Sc3ZrPd12 (P4/mmm), neutral Pd vacancy (site 4 of 5), 32-atom cell, from the pure elements by PBEsol => E_f 1.85 eV